DFT results

Calculations on SrLi4Te2Br2 in P4/mmm, tetragonal with GW (G0W0@PBE) yield a calculated minimum direct band gap of 3.972 eV.
Calculations on ScAlO3 in P4/mbm with HSE06 yield a calculated minimum direct band gap of 3.949 eV.
Calculations on W2Mo2S3Se5 in Pm (-2.4% biaxial strain in the (001) plane) with HSE06@PBE yield a calculated minimum direct band gap of 1.418 eV.
With PBE, we obtain for HfCd2SiN4 in Pc, monoclinic a calculated minimum direct band gap of 1.714 eV.
With PBE+D3(BJ), we obtain for GaAlSb2 in R3m a calculated minimum direct band gap of 0.154 eV.
Calculations on GaCuSiO4 in I2_12_12_1, orthorhombic (at a pressure of 3 GPa) with rev-vdW-DF2 yield a calculated minimum direct band gap of 0.437 eV.
Calculations on H4NF in P6_3mc, hexagonal with r2SCAN yield a calculated minimum direct band gap of 6.781 eV.
Calculations on ordered In0.5Al0.5N in R3m, rhombohedral with PBE0@PBE yield a calculated minimum direct band gap of 2.627 eV. Experiment gives In0.5Al0.5N (alloy, wurtzite, P63mc) an optical gap of 2.56 eV (film, sputtered on sapphire, degenerate n-type 10^20-10^21 cm-3, Burstein-Moss shifted).